formula & space group & system & method & remark & surface energy [J/m²] & expt. \\
\hline
MnFeSn4 & I422 & (312) surface & DFT-r2SCAN & - & 0.80 & - \\
Ba2CaSbO5F & I4mm & (001) facet & DFT-r2SCAN & may be polar & 1.10 & - \\
EuAgF4 & I41/amd & (101) facet & DFT-r2SCAN & - & 0.54 & - \\
wurtzite SiC & - & (10-10) facet & r2SCAN+rVV10 & - & 2.83 & SiC (phase not stated): mean surface energy = 2.8 J/m² (ceramic) \\
HfMnGe & P-62m & (0001) facet & DFT-r2SCAN & - & 2.12 & - \\
Cd2Ge2Sb3N & C2 & (110) facet & DFT-PBEsol & - & 0.42 & - \\
C18S2F10 & P-1 & (10-1) facet & r2SCAN+D4 & - & 0.09 & - \\
HfCuSi2 & P4/nmm & (112) facet & DFT-r2SCAN & - & 1.84 & - \\
Cs4InI5 & I4 & (100) surface & r2SCAN+rVV10 & - & 0.16 & - \\
Li2CaSiO4 & I-42m & (001) facet & DFT-r2SCAN & may be polar & 2.23 & - \\
YMnAl & Imma & (211) facet & DFT-r2SCAN & - & 1.43 & - \\
HgIn2Te2 & Ibam & (110) facet, same orientation, cut at a different position & DFT-r2SCAN & perhaps lowered by a distortion & 0.15 & - \\